Computed values

crystal	space group	theory	remark	ΔE<sub>mix</sub> vs. P42/mnm GeO<sub>2</sub> and P42/mnm SiO<sub>2</sub> [meV/atom]
SiGe3O8	Immm	RPBE	doubtful: it includes the strain energy of another functional's geometry	23.12
ordered Si<sub>0.5</sub>Ge<sub>0.5</sub>O<sub>2</sub>	I4<sub>1</sub>md, tetragonal	PBE	doubtful: it includes the strain energy of another functional's geometry	23.82